Ba₃Cu₂O₅ (Immm)
functional: PBEsol+DMFT
highest long-lived on-site d-electron moment in the paramagnetic (PM) phase: 0.160 Bohr magnetons
largest instantaneous d-shell moment m_inst: 0.706 Bohr magnetons
quasi-particle mass in units of the bare band mass: 1.428

Ta₂Pd (Fmmm)
functional: PBEsol
bulk modulus K: 219 GPa

Y2Rh2Zn (C2/c), (100) surface, 9.5 Å film
functional: HSE12s
remark: doubtful: it includes the strain energy of another functional's geometry
surface energy: 1.32 J m-2

(0 1 0)-oriented Ca₃Zn₄ surface (Immm), film thickness 8.8 Å
functional: r2SCAN+rVV10
WF: 3.17 eV